Simulation summary

Compound	Functional	Density of states within about 0.4 eV of the Fermi energy [states/eV per atom]
Cu3Au-type Pt₃Mg	LAK	0.773